## orthorhombic Sr₄SbCl₅ (space group Immm)
PBEsol results
lowest optical phonon frequency at Γ (imaginary shown as negative): 47.01 cm^-1

## trigonal YScAu₂Ge₂ (space group P3m1)
r2SCAN results
lowest optical phonon frequency at Γ (imaginary shown as negative): 68.58 cm^-1

## monoclinic Cs₂TlGaSe₆ (space group Cm)
PBEsol results
remark: doubtful: differences from other cells or methods may come from unequal k-meshes, smearings or other settings
lowest optical phonon frequency at Γ (imaginary shown as negative): 29.08 cm^-1

## monoclinic SrCaGe₂Se₄ (space group P2/m), biaxially strained by -2.4% in the (001) plane
PBEsol results
lowest optical phonon frequency at Γ (imaginary shown as negative): 58.89 cm^-1
mean high-frequency relative permittivity: 10.70
directionally averaged long-wavelength refractive index: 3.271

## tetragonal Al₄NAs₂Sb (space group I4̄), in the Ga₄NAs₂Sb lattice
LDA results
lowest optical phonon frequency at Γ (imaginary shown as negative): 103.0 cm^-1

## monoclinic PbNb₂O₆ (lead niobate) (space group C2/m)
PBEsol results
lowest optical phonon frequency at Γ (imaginary shown as negative): 54.57 cm^-1
mean high-frequency relative permittivity: 5.252
direction-averaged lattice contribution to the thermal conductivity at room temperature: 2.305 W/(m·K)
directionally averaged lattice thermal conductivity at room temperature without isotope scattering: 2.308 W/(m·K)
directionally averaged long-wavelength refractive index: 2.292
observed: PbNb2O6 (changbaiite (trigonal), R3m): refractive index 2.476 (at 589 nm, in the basal plane)

## orthorhombic TaCo₅ (space group Cmmm), in the TaRh₅ lattice
r2SCAN results
lowest optical phonon frequency at Γ (imaginary shown as negative): 82.28 cm^-1

## HfZrO4 (space group I-4m2), at 7.5 GPa
r2SCAN results
lowest optical phonon frequency at Γ (imaginary shown as negative): 126.0 cm^-1
direction-averaged lattice contribution to the thermal conductivity at room temperature: 11.19 W/(m·K)
lattice thermal conductivity κ_⊥ (normal to c) at room temperature: 14.15 W/(m·K)
c-axis lattice thermal conductivity at room temperature: 5.268 W/(m·K)
directionally averaged lattice thermal conductivity at room temperature without isotope scattering: 11.25 W/(m·K)

## orthorhombic Sr₂CuO₃ (distrontium copper trioxide) (space group Immm), ε_[001] = +2%, uniaxial
PET-MAD-S 1.6 (machine-learned potential) results
lowest optical phonon frequency at Γ (imaginary shown as negative): 118.0 cm^-1

## trigonal CsTlZrF₆ (space group P312)
r2SCAN results
lowest optical phonon frequency at Γ (imaginary shown as negative): -34.88 cm^-1
mean high-frequency relative permittivity: 2.140
directionally averaged long-wavelength refractive index: 1.463
Δn (n_e − n_o): -0.079

## rhombohedral PbMgC₂O₆ (space group R3̄), in the BaMgC₂O₆ lattice
PBEsol results
lowest optical phonon frequency at Γ (imaginary shown as negative): 77.68 cm^-1

## TiAgCu4 (space group F-43m)
vdW-DF results
lowest optical phonon frequency at Γ (imaginary shown as negative): 66.49 cm^-1

## monoclinic Sn₂Cd₂STe₂Se (space group Pm)
rVV10 results
lowest optical phonon frequency at Γ (imaginary shown as negative): 25.76 cm^-1

## cubic MoNiAl₂ (space group Fm3̄m), biaxially strained by +2% in the (001) plane
MACE-MPA-0 (machine-learned potential) results
lowest optical phonon frequency at Γ (imaginary shown as negative): 140.6 cm^-1

## rhombohedral SrZnO₂ (strontium zincate) (space group R3̄m)
PBEsol results
lowest optical phonon frequency at Γ (imaginary shown as negative): 117.5 cm^-1
mean high-frequency relative permittivity: 3.451
directionally averaged long-wavelength refractive index: 1.858
Δn (n_e − n_o): 0.158

## InMnP (space group P4/nmm)
PBEsol results
lowest optical phonon frequency at Γ (imaginary shown as negative): 87.04 cm^-1

## rhombohedral SrCdNBr (space group R3̄m)
r2SCAN results
lowest optical phonon frequency at Γ (imaginary shown as negative): 13.83 cm^-1
mean high-frequency relative permittivity: 5.754
directionally averaged long-wavelength refractive index: 2.399

## tetragonal CsCo₂P₂ (space group I4/mmm)
PET-OMat-S (machine-learned potential) results
lowest optical phonon frequency at Γ (imaginary shown as negative): 65.89 cm^-1

## tetragonal TiCuGa₂ (space group P4/mmm)
PET-OMAD-S (machine-learned potential) results
lowest optical phonon frequency at Γ (imaginary shown as negative): 121.1 cm^-1

## orthorhombic Cu2GeSe3 (space group Imm2), +1% biaxial strain in the (010) plane
PBEsol results
lowest optical phonon frequency at Γ (imaginary shown as negative): 53.52 cm^-1

## tetragonal TiPt₆Pd (space group P4/mmm), (001) plane strained biaxially by +2%, remaining dimensions unchanged
EAM (force field) results
lowest optical phonon frequency at Γ (imaginary shown as negative): 55.46 cm^-1

## tetragonal Be₂SnGeAs₄ (space group I4̄)
PBEsol results
lowest optical phonon frequency at Γ (imaginary shown as negative): 83.14 cm^-1

## monoclinic CuCd₂InSe₄ (space group Cm)
PBEsol results
lowest optical phonon frequency at Γ (imaginary shown as negative): 35.33 cm^-1

## 1T-HfSe2 (space group P-3m1), -1.5% uniaxial strain along [11-20]
r2SCAN+D3(BJ) results
lowest optical phonon frequency at Γ (imaginary shown as negative): 105.8 cm^-1
direction-averaged lattice contribution to the thermal conductivity at room temperature: 8.899 W/(m·K)
lattice thermal conductivity κ_⊥ (normal to c) at room temperature: 12.27 W/(m·K)
c-axis lattice thermal conductivity at room temperature: 2.165 W/(m·K)
directionally averaged lattice thermal conductivity at room temperature without isotope scattering: 8.999 W/(m·K)

## Al5P2As2Sb (space group I-4m2)
GFN1-xTB (tight binding) results
lowest optical phonon frequency at Γ (imaginary shown as negative): 17.77 cm^-1

## trigonal W₃MoS₃Se₅ (space group P3m1), under 3 GPa pressure
PET-MAD-S 1.6+D3(BJ) (machine-learned potential) results
lowest optical phonon frequency at Γ (imaginary shown as negative): 11.80 cm^-1

## tetragonal Zn₉Li (space group P4/mmm)
r2SCAN results
lowest optical phonon frequency at Γ (imaginary shown as negative): 25.64 cm^-1

## trigonal ordered Cd₀.₅Hg₀.₅S (space group P3m1)
r2SCAN results
lowest optical phonon frequency at Γ (imaginary shown as negative): 21.57 cm^-1

## trigonal Hf₃ZrSn₂C₂ (space group P3m1)
PBEsol results
lowest optical phonon frequency at Γ (imaginary shown as negative): 56.70 cm^-1
phonon-limited basal-plane resistivity at room temperature: 13.62 μΩ·cm
ρ_c (phonon-limited, 300 K): 32.43 μΩ·cm
electron-phonon coupling constant λ: 0.450
electron MFP at room temperature: 9.511 nm

## rhombohedral ScAsO₃ (space group R3m)
PBEsol results
lowest optical phonon frequency at Γ (imaginary shown as negative): 163.5 cm^-1
mean high-frequency relative permittivity: 4.084
direction-averaged lattice contribution to the thermal conductivity at room temperature: 9.108 W/(m·K)
lattice thermal conductivity κ_⊥ (normal to c) at room temperature: 10.30 W/(m·K)
c-axis lattice thermal conductivity at room temperature: 6.729 W/(m·K)
directionally averaged lattice thermal conductivity at room temperature without isotope scattering: 9.110 W/(m·K)

## tetragonal Y₂LaCu (space group P4mm)
PBEsol results
lowest optical phonon frequency at Γ (imaginary shown as negative): 70.32 cm^-1

## tetragonal Zr₂PdAu₃ (space group P4mm)
HSE06 results
lowest optical phonon frequency at Γ (imaginary shown as negative): 66.54 cm^-1